Y4Sb3Te in Pmm2 | BEEF-vdW | mean atomic volume 30.9 Å3/atom